DFT results

With TPSS, we obtain for ZrPdPtSiGe (C222, orthorhombic) (1 + 1 superlattice) (remark: doubtful: it includes the strain energy of another functional's geometry) a formation enthalpy of -0.71 eV/atom. With AM05, we obtain for Sn₃SSeTe (Imm2, orthorhombic) (remark: doubtful: it includes the strain energy of another functional's geometry) a formation enthalpy of -0.33 eV/atom. With r²SCAN+SOC, we obtain for TiNb2 (Cmcm) (remark: doubtful: it includes the strain energy of another functional's geometry) a formation enthalpy of 0.05 eV/atom. With DFT (r2SCAN), we obtain for CoRuCuAl2 (Pmn21) (2 + 2 superlattice) a formation enthalpy of -0.36 eV/atom. Calculations on MgPb₂SnSe₄ (C2/m, monoclinic) with DFT-PBEsol yield a formation enthalpy of -0.67 eV/atom. Calculations on MgSnO₃ (Cmcm, orthorhombic) with MACE-MPA-0+D3(BJ) (machine-learned potential) yield a formation enthalpy of -2.21 eV/atom. With hybrid DFT (HSE06), we obtain for Hf₂Fe₂Ir₂AlGa (P-4m2, tetragonal) (1 + 1 superlattice) a formation enthalpy of -0.66 eV/atom. With DFT (r2SCAN), we obtain for Sc₄Hf₂TlIn (P4/mmm, tetragonal) (1 + 1 superlattice) a formation enthalpy of -0.23 eV/atom. With DFT (r2SCAN), we obtain for Ag2Sb2TeSe (Pmc21) (1 + 1 superlattice) a formation enthalpy of -0.09 eV/atom. With DFT-PBEsol, we obtain for GdZn2Ge2 (I4/mmm) a formation enthalpy of -0.42 eV/atom. With SCAN, we obtain for BaLaLuO₂ (P4/mmm, tetragonal) (1 + 1 superlattice) (remark: doubtful: it includes the strain energy of another functional's geometry) a formation enthalpy of -2.48 eV/atom. With RPA@r²SCAN, we obtain for D03 TaW₃ a formation enthalpy of -0.08 eV/atom.